DFT results

crystal  space group  system  method  result
ZrTi3Si4  Pm  +1.2% biaxial strain in the (100) plane  PBE  distance from Si to its farthest first-shell neighbor 2.883 Å; out-of-plane strain normal to (100) -0.615 %
orthorhombic tridymite (silica)  #20  -1% uniaxial strain along [100]  PBE  distance from Si to its farthest first-shell neighbor 1.627 Å